TASK gives a Ga vacancy with 2 added H near the amorphous SiO2/amorphous InGaZnO4 interface (2.6 Å from interface 1 on the amorphous InGaZnO4 side) (remark: one site in one model; the glass itself may hold the carrier; includes a wider rearrangement of the stack; the same calculation in HSE06 missed its lab check) a transition level above valence band of amorphous InGaZnO4 (+1/-1) of 0.31 eV.